Computed values

1. glassy InGaZnO$_4$, Zn atom (bonded to 4 O; 3.83 Å from the defect) (the higher in coupling of 2 such) at an O vacancy holding two H (charge +2; as one H on metal and a hydroxyl; the missing O was bonded to 3 In and 1 Ga; nearest metals In at 2.1 Å, In at 2.2 Å, Ga at 2.3 Å, In at 2.4 Å and Ga at 3.4 Å): r2SCAN (remark: such values missed their lab check; a learned potential made the glass) ⁶⁷Zn C_Q 43.2 MHz, η$_Q$ 0.21